| compound | space group | system | method | remark | result |
|---|---|---|---|---|---|
| CoSi₂ | Fm3̄m | one excess Si atom, occupying a Co site after displacing its Co atom | LAK + defect scattering theory | not checked against measurements; less reliable, as a host atom has left its site | residual resistivity per atomic percent in the dilute limit 15.6 μΩ cm per at.% |
| LuSi | Cmcm | Cᵢ–v_Lu, in a hole beside the vacant site | PBEsol + defect scattering theory | not checked against measurements; probably only metastable against splitting into two defects | direction-averaged residual resistivity per atomic percent in the dilute limit 76.2 μΩ cm per at.% |
| TiSi2 | Fddd | added P atom, having taken the site of one Si, which it pushed off, with a the shortest axis and c the longest | LAK + defect scattering theory | not checked against measurements; a host atom left its site as it relaxed; probably only metastable against splitting into two defects | direction-averaged residual resistivity per atomic percent in the dilute limit 11.1 μΩ cm per at.% |
| Al₈Mo₃ | C2/m | Nᵢ–v_Al, V_Al on Wyckoff 4i with nearest neighbor Al at 2.68 Å, β = 101° | PBEsol + defect scattering theory | not checked against measurements; only the initial slope, as a whole at.% may add far less | direction-averaged residual resistivity per atomic percent in the dilute limit 1390 μΩ cm per at.% |
| Zr4Al3 | P6/mmm | added Zr atom, having taken the site of one Al, which it pushed off | r2SCAN + defect scattering theory | not checked against measurements; less reliable, as a host atom has left its site | direction-averaged residual resistivity per atomic percent in the dilute limit 89.8 μΩ cm per at.%; specific residual resistivity along the a axis (dilute limit) 115 μΩ cm per at.%; c-axis residual resistivity per atomic percent in the dilute limit 39.8 μΩ cm per at.% |
| TiSi | Pnma | Cᵢ–v_Ti | PBEsol + defect scattering theory | not checked against measurements; only the initial slope, as a whole at.% may add far less; only metastable, as the same atoms are lower as a pair | direction-averaged residual resistivity per atomic percent in the dilute limit 83.4 μΩ cm per at.% |
| Pt₂Al₃ | P3̄m1 | Oᵢ–v_Al, vacancy at the 1a Wyckoff position of Al | PBEsol + defect scattering theory | not checked against measurements; only metastable, as the same atoms are lower as a pair | direction-averaged residual resistivity per atomic percent in the dilute limit 37.6 μΩ cm per at.% |
| PtSi | Pnma | N at a vacancy of Pt near Pt on Si's site | RPBE + defect scattering theory | not checked against measurements; the crystal distorts easily, so it may depend on the cell; may depend on the cell's size | direction-averaged residual resistivity per atomic percent in the dilute limit 61.4 μΩ cm per at.% |
| Al₃Ta | I4/mmm | Cᵢ–v_Al, vacant Al 2b site, D0_22 (TiAl3-type) lattice | LAK + defect scattering theory | not checked against measurements; only the initial slope, as a whole at.% may add far less; spin-orbit coupling would change it | direction-averaged residual resistivity per atomic percent in the dilute limit 35.3 μΩ cm per at.% |
| ZrAl | Cmcm | Cᵢ–v_Zr | RPBE + defect scattering theory | not checked against measurements; only metastable, as the same atoms are lower as a pair | direction-averaged residual resistivity per atomic percent in the dilute limit 51.8 μΩ cm per at.% |
| Al3Li | Pm-3m | rearranged defect that began as N on Al's site | r2SCAN + defect scattering theory | not checked against measurements; a host atom left its site as it relaxed; another form has nearly the same energy | residual resistivity per atomic percent in the dilute limit 12.7 μΩ cm per at.% |
| Ru₂Si | Pnma | Cᵢ–v_Ru, vacancy on the 4c Ru site whose nearest neighbor is Si at 2.44 Å, in a hole beside the vacant site | RPBE + defect scattering theory | not checked against measurements; only metastable, as the same atoms are lower as a pair | direction-averaged residual resistivity per atomic percent in the dilute limit 62.2 μΩ cm per at.% |